DFT results

| compound | space group | case | functional | remark | result |
|---|---|---|---|---|---|
| Pd4AgO8 | C2/m | N substituting for O (site 2 of 3), 1 in 16 | r2SCAN meta-GGA | - | substitution energy 2.04 eV |
| Cr5B2Ge | I4/mcm | neutral point defect Ge_B, 32-atom cell, from the pure elements | mBEEF | doubtful: it includes the strain energy of another functional's geometry | defect formation energy 2.22 eV |